Simulation summary

PET-OMat-S+D3(BJ) (machine-learned potential) run on hexagonal InS (indium monosulfide) (#194), two-dimensional crystal, 2 layers finished: cleaving energy = 0.3 J m⁻²
PBE+D3(BJ) run on monoclinic TiSnSe4 (#12), two-dimensional crystal, 1 layer finished: cleaving energy = 0.4 J m⁻²
MACE-MPA-0+D3(BJ) (machine-learned potential) run on rhombohedral Bi2Se3 (R-3m), sheet, 1 layer finished: cleaving energy = 0.4 J m⁻²
r2SCAN+D3(BJ) run on rhombohedral PbSnI6 (#146), two-dimensional crystal, 1 layer finished: cleaving energy = 0.2 J m⁻²
PBE+D3(BJ) run on ε-indium monoselenide, two-dimensional crystal, 2 layers finished: cleaving energy = 0.3 J m⁻²
PBE+D3(BJ) run on monoclinic ordered InGa0.5Al0.5Se3 (#8), two-dimensional crystal, 1 layer finished: cleaving energy = 0.3 J m⁻²
SevenNet-0+D3(BJ) (machine-learned potential) run on hexagonal GaS (gallium(II) sulfide) (#187), two-dimensional crystal, 1 layer finished: cleaving energy = 0.3 J m⁻²
rVV10 run on rhombohedral CrCl3 (R-3), sheet, 1 layer finished: cleaving energy = 0.3 J m⁻²
rVV10 run on CdI2-type magnesium iodide, two-dimensional crystal, 3 layers finished: cleaving energy = 0.3 J m⁻²
PBE+D3(BJ) run on monoclinic ordered Hf0.5Zr0.5SeTe (#8), two-dimensional crystal, 2 layers finished: cleaving energy = 0.5 J m⁻²
PBE+D3(BJ) run on WMoS4 (Pm), sheet, 2 layers finished: cleaving energy = 0.6 J m⁻²
PBE+D3(BJ) run on tetragonal CuSnO2 (#99), two-dimensional crystal, 2 layers (remark: doubtful) finished: cleaving energy = 0.4 J m⁻²